First-principles data

| Formula | Space group | System | Method | Remark | Result | measured |
|---|---|---|---|---|---|---|
| ordered Ta0.5Nb0.5Mo3 | P4/mmm | Nb(Ta) (q = 0), simulation box of 32 atoms | mBEEF | - | D(E) averaged from about 0.4 eV below to about 0.4 eV above E_F 0.519 states/eV per atom | - |
| BiCu2LaO2Se2 | P4mm | Cl(Se) (site 2 of 2), sublattice concentration 1/8 | mBEEF | - | calculated energy gap between occupied and unoccupied states 0.000 eV | - |
| PdYAs | P4/nmm | He(i) (q = 0), simulation box of 24 atoms | DFT (r2SCAN) | - | maximum host-atom displacement Δr_max 0.080 Å | - |
| CoAuIn2Sb2 | - | slab cut parallel to the (11-20) plane, film thickness ~9 Å, plane indexed on the ordered lattice | hybrid DFT (HSE06) | - | calculated bandgap energy 0.00 eV | - |
| Mo4W2Nb3(10-10) | P-3m1 | 11.7 Å thick layer | r2SCAN+SOC | doubtful: it includes the strain energy of another functional's geometry | specific surface energy 3.25 J/m2 | - |
| Pd2PtHf | P4/mmm | Cu(Pd), 6.25% Cu-doped | DFT (r2SCAN) | - | D(E) averaged from about 0.4 eV below to about 0.4 eV above E_F 0.506 states/eV per atom | - |
| In2Au5Sb2 | P-3m1 | - | PET-OMat-S (machine-learned potential) | doubtful: it relaxed to a cell whose proportions differ from the given one's by over 8% | volume 23.3 Å³ per atom | - |
| AlInSr3Si2 | Imm2 | - | SOGGA | - | calculated bandgap energy 0.00 eV | - |
| Al2GaPAs2(0 0 1) | Immm | 11.3 Å thick layer | DFT (LDA) | - | electron work function 4.84 eV | - |
| W3RuIr2 | P4/mmm | (101) surface, 10.7 Å film | vdW-DF-C09 | - | D(E) averaged from about 0.2 eV below to about 0.2 eV above E_F 0.854 states/eV per atom | - |
| potassium fluoride(1 1 0) | Pm-3m | 13.5 Å thick layer | DFT-PBEsol | - | VBM depth below vacuum 5.48 eV | KF (Fm-3m): ionisation energy = 10.44 eV (photoelectric threshold) |
| Ca5As4P4 | C2/m | - | hybrid DFT (HSE06) | - | volume 24.0 Å³ per atom | - |
| 2H-tungsten diselenide | - | Co(W), sublattice concentration 1/8 | PBEsol+DMFT | - | maximum long-time d-shell magnetic moment in the paramagnetic phase 0.563 μ_B; max. d-shell μ_inst 1.563 μ_B | - |
| Sr3Mg2 | P4/mbm | Ba substituting for Sr (4-fold site), 1 in 18 | AM05 | - | D(E) averaged from about 0.4 eV below to about 0.4 eV above E_F 1.054 states/eV per atom | - |
| Pd3FeTi4 | P4/mmm | - | hybrid DFT (HSE06) | - | calculated bandgap energy 0.00 eV | - |
| UKF6(11-20) | R-3 | 7.7 Å thick layer | HISS | - | VBM depth below vacuum 10.38 eV | - |
| AlCu4CoRu2 | R3m | - | DFT (LDA) | - | D(E) averaged from about 0.4 eV below to about 0.4 eV above E_F 0.855 states/eV per atom; electron spin polarization in an energy window around E_F -15.58 %; largest single-site spin moment (m_max) 1.408 μ_B | - |
| Nb2TiSi6 | C222 | As(Si) (next to 4 Nb, 9 Si and 1 Ti), sublattice concentration 1/24 | hybrid DFT (HSE06) | - | D(E) averaged from about 0.4 eV below to about 0.4 eV above E_F 0.238 states/eV per atom | - |
| In5N2P3 | Cm | - | DFT-PBEsol | - | calculated bandgap energy 0.00 eV | - |
| VB3 | R-3m | - | mBEEF | - | D(E) averaged from about 0.4 eV below to about 0.4 eV above E_F 0.197 states/eV per atom | - |
| Sn4Au3AgLa2 | P-4m2 | Va(Sn) (q = 0) (site 1 of 3), simulation box of 30 atoms | DFT (r2SCAN) | - | D(E) averaged from about 0.4 eV below to about 0.4 eV above E_F 0.362 states/eV per atom | - |
| V17ErB12 | P4/m | - | r2SCAN+SOC | - | D(E) averaged from about 0.4 eV below to about 0.4 eV above E_F 0.491 states/eV per atom; largest single-site spin moment (m_max) 2.817 μ_B; largest magnitude of the atomic orbital moment μ_L 2.534 μ_B | - |
| Ga3InAs3Sb | R3m | Va(Sb) (q = 0), simulation box of 32 atoms | r2SCAN+D3(BJ)-ATM | - | D(E) averaged from about 0.4 eV below to about 0.4 eV above E_F 0.116 states/eV per atom | - |
| NiTiGe | - | slab cut parallel to the (110) plane, film thickness ~8 Å, plane indexed on the ordered lattice | rMS-RPBEl | doubtful: the gap is so narrow that the bands may be crossed or inverted | calculated bandgap energy 0.14 eV | - |
| Pd4Au5 | - | (001) film, about 12 Å thick ({100} on the underlying cubic axes), with Zn for the outermost Au | DFT-PBEsol | - | D(E) averaged from about 0.2 eV below to about 0.2 eV above E_F 0.523 states/eV per atom | - |
| Pt4Co | I4/m | - | PBEsol+DMFT | - | calculated bandgap energy 0.00 eV | - |
| GaInPd2Ca(1 0 0) | P4/nmm | 4.3 Å thick layer | DFT-PBEsol | - | D(E) averaged from about 0.2 eV below to about 0.2 eV above E_F 0.488 states/eV per atom | - |
| Mo5Ta2 | R-3m | - | hybrid DFT (HSE06) | - | calculated bandgap energy 0.00 eV | - |
| Co6MnP4 | P-6m2 | - | DFT (r2SCAN) | doubtful | compression modulus 212 GPa | - |
| RuMgO4(0 0 1) | P2/c | 10.1 Å thick layer | BEEF-vdW | - | electron work function 6.06 eV | - |
| AgIrCa2C | P4/mmm | Va(Ir) (q = 0), vs. pure elements, 30 atoms/cell | r2SCAN+SOC | doubtful: it includes the strain energy of another functional's geometry | ΔE_f 3.83 eV | - |
| Pb7SeTe6 | P-1 | Se(Te) (q = 0) (site 2 of 3), vs. pure elements, 28 atoms/cell | DFT-PBEsol | - | ΔE_f -0.25 eV | - |